{"formula": "Hf3TaSiGe", "sg": "Aem2", "xc": "vdW-DF3-opt2", "remark": "doubtful: it includes the strain energy of another functional's geometry", "energy relative to the C2 order [meV/atom]": -2.668}